Computed values

At the DFT-PBEsol level, TaNi4Ga (C2/m) shows a DOS within ~0.2 eV of E_F of 0.517 states/eV per atom. At the PET-OMAD-S (machine-learned potential) level, Zr8Au (I4/mmm) (remark: doubtful: it relaxed to a cell whose proportions differ from the given one's by over 8%) shows a Hill-averaged shear modulus G_H of 21.65 GPa, a Hill-averaged Young's modulus of 60.35 GPa, a C11 of 117.2 GPa, a C12 of 85.96 GPa, a C13 of 86.20 GPa and a C33 of 102.0 GPa. According to OFR2, Ni3InSnS2 (R-3m) has a DOS within ~0.4 eV of E_F of 0.473 states/eV per atom. At the DFT-HSE06 level, a substitutional Se impurity at the Te site (Se(Te)) in MgTe2 (Pnnm) (1 in every 32 substituted) shows a calculated maximum bandgap in the neighbourhood of the Fermi energy of 1.464 eV and a calculated electronic gap between occupied and empty levels of 1.464 eV. According to DFT-r2SCAN, a (010) film of VHf3NbC5 (about 9 Å thick (on the ordered crystal's own axes), with W for the outermost Nb) has a DOS within ~0.2 eV of E_F of 0.275 states/eV per atom. At the DFT-PBEsol level, a (10-10)-oriented slab of Mg5Cu (thickness ≈ 9 Å, indexed as {11-20} in the underlying hexagonal cell, In substituted for the outermost Mg) shows an E_vac − E_F of 4.1 eV. At the DFT-HSE06 level, a (100)-oriented surface of LaAg2Sn2 (I4/mmm) (6.8-Å-thick slab) shows an E_vac − E_F of 3.8 eV. At the DFT-r2SCAN level, Sc3Se2S2 (C2/m) shows a DOS within ~0.2 eV of E_F of 0.292 states/eV per atom. At the PET-OMAD-S (machine-learned potential) level, Ir6Al2B (Fm-3m) (remark: without LO-TO splitting) shows a highest Γ-point phonon frequency of 753 cm⁻¹. According to DFT-PBEsol, a (110)-oriented surface of NbIr8 (I4/mmm) (11.6-Å-thick slab) has a specific surface energy of 3.2 J/m². According to OFR2, Sc4BiTe2S (Pmmm) (remark: doubtful: it includes the strain energy of another functional's geometry) has an alloy formation enthalpy from the Pmmm parent compounds Sc4BiS3 and Sc4BiTe3 of 30.91 meV atom⁻¹. According to OFR2, a neutral Hf vacancy (site 1 of 3) in Hf3Zr4CN6 (P1) (28-atom cell, from the pure elements) (remark: doubtful: it includes the strain energy of another functional's geometry) has a formation energy of 2.7 eV. According to DFT-PBEsol, a (010)-oriented surface of CaRhBi (Pnma) (7.0-Å-thick slab) has a calculated bandgap of 0.0 eV. According to DFT-r2SCAN, a (101)-oriented surface of NaTlO2 (I4_1/amd) (8.5-Å-thick slab) has an EA of 3.5 eV. At the DFT-PBEsol level, Cu substituting for Si in SiO2 (P6322) (1 in 12) shows a total spin moment per cell of 3 μB and a maximum local spin moment of 1.055 μB. At the PET-MAD-S 1.6 (machine-learned potential) level, the (010) surface of BaScAuSe3 (P21/m) (10.2 Å film) shows a specific surface energy of 0.6 J/m². At the DFT (LDA) level, a (100)-oriented surface of CuAuSn (I4/mmm) (8.2-Å-thick slab) (remark: doubtful: the k-mesh, or the interpolation on it, may be too coarse) shows an E_vac − E_F of 4.6 eV. According to DFT-PBEsol, a (010)-oriented surface of Zr3MoC2N2 (Cm) (8.0-Å-thick slab) has a specific surface energy of 2.8 J/m². At the r2SCAN+D3(BJ) level, Ga substituting for Ta in 1T-TaS2 (P-3m1) (1 in 9) shows a ΔE_sub of 2.0 eV. At the DFT-r2SCAN level, a neutral O vacancy (site 2 of 2) in Mg2YBiO6 (R3) (40-atom cell, from the pure elements) shows a formation energy of 3.3 eV. According to HSEsol, the (010) surface of CaMg5Cu2 (Immm) (8.2 Å film) has a calculated bandgap of 0.0 eV. At the DFT-r2SCAN level, a (10-10)-oriented surface of MgNi4Ga3 (R-3m) (4.7-Å-thick slab) (remark: doubtful: the cells may differ in a second way, such as a distortion that only some of them made, so their differences needn't come from the stated change) shows a DOS within ~0.2 eV of E_F of 0.578 states/eV per atom. At the DFT-HSE06 level, MgSc2Pt2 (P4/mbm) (remark: doubtful) shows a DOS within ~0.2 eV of E_F of 0.517 states/eV per atom. At the DFT-PBEsol level, Zr3Pd5 (P4/mmm) shows a DOS within ~0.4 eV of E_F of 0.593 states/eV per atom.